r2SCAN+rVV10 run on monoclinic disodium tellurite in P2₁/c finished: electron density-of-states effective mass = 0.97 m0, electron effective mass in the lightest direction = 0.38 m0, electron effective mass in the heaviest direction = 2.25 m0, vertical energy gap from the conduction band edge to the next band up = 0.32 eV, m*_DOS,h = 3.70 m0, smallest principal effective mass of holes = 0.76 m0
r2SCAN+rVV10 run on monoclinic MoO₆W in P2₁ finished: minimum optical vibrational frequency = 72 cm-1, top of the phonon spectrum at Γ with the LO–TO correction applied = 1051 cm-1
GGA-PBEsol run on cubic GeLi₂Ni in F4̄3m finished: mean atomic volume = 11.9 Å³/atom
anisotropic Eliashberg theory in PBEsol run on ThCd2 in P6/mmm finished: critical temperature within the anisotropic Migdal–Eliashberg formalism = 1.3 K
GGA-PBEsol run on rhombohedral Co₃OsSb₁₂ in R3̄ finished: average linear CTE at 300 K from full quasi-harmonic PBEsol calculations = 8.5 10⁻⁶/K, proportion of the expansion from γ > 0 modes offset by γ < 0 modes at 300 K in PBEsol = 3 %
r2SCAN+rVV10 run on orthorhombic Li₂O₁₅Si₇ in Aem2 finished: mean atomic volume = 13.2 Å³/atom
r2SCAN meta-GGA run on trigonal Hf₂Se₆Zr in P3̄1m (remark: without LO-TO splitting) finished: highest Γ-point phonon frequency = 231 cm-1
GGA-PBEsol run on SrCoRuAs2 in I-4m2 finished: ρ(300 K) for 8 nm × 8 nm wire = 60.5 μΩ cm
r2SCAN meta-GGA run on orthorhombic Ga₂NiY in Cmcm finished: crystal density = 6.96 g/cc, formation energy ΔEcp relative to the most competing phases = 14 meV per atom, cohesion energy = 4.31 eV atom⁻¹, N(EF) = 0.36 per eV per atom
r2SCAN+rVV10 run on cubic Sb₄Sr in Im3̄m finished: optical transmission window width above the lowest-energy plasmon = 0.00 eV, bandwidth of hyperbolic dispersion = 0.00 eV, CIE 1976 a,b chroma = 1, L* colour parameter = 94, a* = 0.00, CIELAB b* = 1
linear response in PBEsol run on tetragonal Ba₅Hg₂PtSr in I4mm finished: electron-phonon interaction constant λ = 0.37
r2SCAN+rVV10 run on rhombohedral AsSZr₂ in R3̄m finished: crystal density = 6.36 g/cc, formation energy ΔEcp relative to the most competing phases = 161 meV per atom, cohesion energy = 5.99 eV atom⁻¹, N(EF) = 0.40 per eV per atom
r2SCAN+rVV10 run on orthorhombic BeCaSi₂ in Cmcm finished: net magnetic moment μ = 0.00 μ_B/atom
HSE06 hybrid DFT run on trigonal AgBiP₂S₆ in P312 finished: net magnetic moment μ = 0.00 μ_B/atom
phonons alone in r2SCAN, at 300 K run on trigonal LaMg₂Sb₂ in P3̄m1 finished: electron λ_mfp (300 K, r2SCAN) = 4.2 nm
HSE06 hybrid DFT run on monoclinic zirconium fluoride in C2/c finished: calculated minimum direct band gap = 7.15 eV
r2SCAN meta-GGA run on antifluorite disodium oxide finished: crystal density = 2.45 g/cc, formation energy ΔEcp relative to the most competing phases = -379 meV per atom; vs experiment: density = 2.36 g/cm³
r2SCAN+rVV10 run on tetragonal FH₂Na₂Rb in I4̄m2 finished: mean atomic volume = 17.5 Å³/atom
r2SCAN meta-GGA run on Ca3SnH2 in Cmcm finished: crystal density = 3.04 g/cc, formation energy ΔEcp relative to the most competing phases = -30 meV per atom, cohesion energy = 3.11 eV atom⁻¹
r2SCAN meta-GGA run on tetragonal Ho₂MgNi₂ in P4/mbm finished: mean atomic volume = 19.6 Å³/atom
GGA-PBEsol run on rhombohedral CHf₂N₃Zr₂ in R3̄m, wavelength: 800, thickness: 10 finished: lowest principal plasma energy = 6.65 eV, middle principal plasma frequency normalised by the highest = 1, R(800 nm) = 94 %, localized surface plasmon resonance quality factor −ε1/ε2 at 800 nm = 6.34, L* colour parameter = 82, a* = 8
the learned potential PET-OMATPES, at its own relaxed structure and not DFT's run on hexagonal BBe₃Mn₂ in P6₃/mmc finished: volume after relaxation with a machine learning potential = 8.11 Å³/atom, MLIP formation energy (MLIP-relaxed structures) = -0.273 eV atom⁻¹, energy relative to competing phases from a machine-learning potential at its own optimized geometries = 38 meV per atom
r2SCAN meta-GGA run on K2NbO3(OH) in P1 finished: ε∞ = 3.67, lowest zone-centre optical mode frequency = 63 cm-1, top of the phonon spectrum at Γ with the LO–TO correction applied = 3764 cm-1, mean polar phonon frequency = 68 cm-1
isotropic Eliashberg theory in r2SCAN run on tetragonal ScZr in P4/mmm finished: superconducting critical temperature Tc (isotropic Migdal–Eliashberg, r2SCAN) = 5.2 K